First-principles data

Calculations on Bi4CdSe7 (bismuth cadmium selenide) [P-3m1] with vdW-DF3-opt2, at 0 K, by one route yield a spontaneous polarization P_s of 0.0 μC/cm².
Calculations on Pt6In2B [Fm-3m] with DFT-PBEsol yield a ρ_calc of 17.09 g cm⁻³ and a Fermi-level density of states of 0.52 per eV per atom.
Calculations on LaNiCuGe2 (lanthanum nickel copper germanide) [I-4m2] with r2SCAN+rVV10 yield a calculated band gap E_g of 0.00 eV.
When Rb2SiO3 (phase not stated) is measured, the formation enthalpy is -366.38 kcal/mol (298 K). Calculations on rubidium metasilicate [Cmcm] with DFT-r2SCAN yield a formation energy of -2.47 eV per atom.
With DFT-r2SCAN, we obtain for NbVO5 (niobium vanadium oxide) [Cmcm] a formation energy of -2.72 eV per atom.
Calculations on strontium chlorite [Ccce] with r2SCAN+rVV10 yield a formation energy of -1.02 eV per atom.
With r2SCAN+rVV10, we obtain for S3Cl2 [C2/c] a main component V_zz of the chlorine EFG tensor of 37.97 10²¹ V/m², a Cl quadrupolar asymmetry parameter η_Q of 0.09, a pure quadrupole resonance frequency of ³⁵Cl of 37.56 MHz and a C_Q(³⁵Cl) of 75.02 MHz.
Calculations on ZnZrN2 (zinc zirconium nitride) [R-3m] with r2SCAN+D4 yield a mean atomic volume of 11.7 Å3/atom.